monoclinic Cd1 Ge1 I4 in #10 by vdW-DF3-opt2 => energy of mixing from GeI2 and CdI2 in the R-3m structure 3.938 meV/atom